Crystal & Space group & System & Functional & Lowest zone-center optical phonon frequency (negative if imaginary) [cm^-1] \\
\hline
HgZn4Te5 & I-4m2 & +1.2% shear strain between [100] and [001] & DFT (PBEsol) & 25.06 \\